DFT-r2SCAN run on Li2RuTeO6 (Pnn2) finished: calculated smallest direct band-gap energy Eg,dir = 0.40 eV, calculated Eg (with SOC) = 0.29 eV
r²SCAN+U run on Cs2UBr5Cl (I4mm) finished: conduction-band effective mass = 10.00 mₑ